Simulation summary

| Formula | System | Theory | Remark | Lower limit of log10 of the uptake rate on H-terminated Si(110) over that on SiO2 (400 °C) | Lower limit of log10 of the uptake rate on H-terminated Si(110) over that on SiO2 (500 °C) | Lower limit of log10 of the uptake rate on H-terminated Si(110) over that on SiO2 (600 °C) | Upper limit of log10 of the uptake rate on H-terminated Si(110) over that on SiO2 (400 °C) | Upper limit of log10 of the uptake rate on H-terminated Si(110) over that on SiO2 (500 °C) | Upper limit of log10 of the uptake rate on H-terminated Si(110) over that on SiO2 (600 °C) |
|---|---|---|---|---|---|---|---|---|---|
| Si(110), with one H on each top Si atom versus amorphous SiO2 with 4.1 OH per nm² | initial uptake of (tert-butyl)phosphine with no inhibitor, precursor at 10 Pa | transition-state theory on optB88-vdW//r2SCAN+rVV10 (no better than guessing on published processes) | r2SCAN+rVV10 missed its lab check on sticking probabilities; first steps on ideal surfaces, not a film's selectivity; one patch of a glass that a learned potential made; the limits are for a further step that takes 1 s or no time; the slab has a lower form; this approach missed its lab check on selectivity; uptake on SiO2 may be too low | 1.7 | 1.7 | 2.6 | 5.3 | 4.8 | 4.4 |